Simulation summary

Crystal	Case	Theory	Remark	Lowest of the three local vibrational mode (LVM) frequencies of F in the frozen host [cm⁻¹]	Second-highest of the three vibrational frequencies of F in the frozen host [cm⁻¹]	F vibrational frequency (frozen host, highest of three modes) [cm⁻¹]
additional F atom in a-Ru72B28	in one cell, at the highest saddle of the easiest endless path, with nearby atoms B 1.89, Ru 2.11, Ru 2.22, Ru 2.27, Ru 2.28 Å away	r²SCAN	a learned potential made the glass; no mode is imaginary here, as the unstable one also moves the host	131	223	315